DFT results

At the ωB97X-D3(BJ) level, gaseous SbBr2 (name: antimony dibromide) shows a central atom–ligand distance d(Sb–Br) of 2.469 Å and a bond angle ∠(Br–Sb–Br) of 98 °.